harmonic transition-state theory on optB88-vdW//rev-vdW-DF2 gives the elementary step Ir(CH$_2$CHCH$_2$)(CO)$_3$* → Ir(CH$_2$CHCH)(CO)$_3$* + H* on O-covered Ir(211) with 7.7 preadsorbed O atoms per nm² (slab area 1.82 × 10⁻¹⁴ cm² per cell) (remark: the same calculation in rev-vdW-DF2 missed its lab check on clean surfaces' barriers; an adsorbed state may be short-lived; it may split as it lands; a lower path, on which other bonds change too, may exist; the path may rise further; only an estimate, as no saddle converged; may be too fast, as any rise to the separated fragments isn't counted) a log10 of the forward rate constant in s⁻¹ (200 °C) of 3.1, a log10 of the forward rate constant in s⁻¹ (300 °C) of 4.8 and a log10 of the forward rate constant in s⁻¹ (400 °C) of 5.9.

harmonic transition-state theory on optB88-vdW//rev-vdW-DF2 gives the reaction Ru(cymene)(chd)* → Ru(cymene)* + chd* on Ru(10-11) (chd: 1,3-cyclohexadiene, cymene: p-cymene) (remark: the same calculation in rev-vdW-DF2 missed its lab check on barriers; the path may rise further; only an estimate, as no saddle converged) a log10 of the forward rate constant in s⁻¹ (200 °C) of 0.4, a log10 of the forward rate constant in s⁻¹ (300 °C) of 2.6, a log10 of the forward rate constant in s⁻¹ (400 °C) of 4.1, a log10 of the backward rate constant in s⁻¹ (300 °C, per site at unit coverages) of -25.7 and a log10 of the reaction probability per collision from the gas (300 °C) of 0.0.